Calculations on BaSrMgTeO6 (F-43m) with r²SCAN yield a hole Fröhlich mass of 1.8 m_0 and an electron effective mass in the Fröhlich model of 0.38 m_0.
Calculations on antiferrodistortive SrTiO3 with r²SCAN yield a hole Fröhlich mass of 2.0 m_0 and an electron effective mass in the Fröhlich model of 0.87 m_0.
With r²SCAN, we obtain for Mg2GaO2(BO3) (Pbam) a hole Fröhlich mass of 5.6 m_0 and an electron effective mass in the Fröhlich model of 0.40 m_0.
With r²SCAN, we obtain for BaPd2S4 (P2_1/m) a hole Fröhlich mass of 1.6 m_0 and an electron effective mass in the Fröhlich model of 1.0 m_0.
With r²SCAN, we obtain for W3MoS8 (P-6m2) a hole Fröhlich mass of 0.74 m_0 and an electron effective mass in the Fröhlich model of 0.99 m_0.
With r²SCAN, we obtain for ZnIn2Se3S (P1) a hole Fröhlich mass of 0.67 m_0 and an electron effective mass in the Fröhlich model of 0.16 m_0.
With r²SCAN, we obtain for Al2BiSb (I-42d) a hole Fröhlich mass of 0.40 m_0 and an electron effective mass in the Fröhlich model of 0.062 m_0.
Calculations on ScGaO3 (C2/c) with r²SCAN yield a hole Fröhlich mass of 2.7 m_0 and an electron effective mass in the Fröhlich model of 0.53 m_0.
With r²SCAN, we obtain for Mg3CdSe4 (P-43m) a hole Fröhlich mass of 1.3 m_0 and an electron effective mass in the Fröhlich model of 0.20 m_0.
With r²SCAN, we obtain for CdS (P63mc) a hole Fröhlich mass of 0.92 m_0 and an electron effective mass in the Fröhlich model of 0.16 m_0.
Calculations on layered hexagonal MgMoN2 with r²SCAN yield a hole Fröhlich mass of 0.46 m_0 and an electron effective mass in the Fröhlich model of 0.92 m_0.
Calculations on In3AlO6 (R-3) with r²SCAN yield a hole Fröhlich mass of 4.9 m_0 and an electron effective mass in the Fröhlich model of 0.25 m_0.
With r²SCAN, we obtain for LiAlMo2O8 (P-1) a hole Fröhlich mass of 11 m_0 and an electron effective mass in the Fröhlich model of 8.0 m_0.